| compound | system | theory | remark | result |
|---|---|---|---|---|
| clean Cu(111) surface | C atom (bonded to 3 H and C; C-C 1.51 Å; one of 6 alike) of intact adsorbed Ti(OiPr)4, coverage 0.67 × 10¹⁴ cm⁻² | r²SCAN ΔSCF on r²SCAN+rVV10 geometries | not checked against measurements | initial-state part of the C 1s shift (relative to C bonded to 3 H and C in gaseous Ti(OiPr)4, after adding the adsorbate-free surface's work function) 1.54 eV |
| clean Mo(110) surface | C atom (bonded to 3 H and C; one of 2 alike) of intact adsorbed SiH3(NEt2), coverage 0.89 × 10¹⁴ cm⁻² | r²SCAN ΔSCF on r²SCAN+rVV10 geometries | not checked against measurements; at best metastable, as a reacted form is lower | initial-state part of the C 1s shift (relative to C bonded to 3 H and C in gaseous SiH3(NEt2), after adding the adsorbate-free surface's work function) 1.04 eV |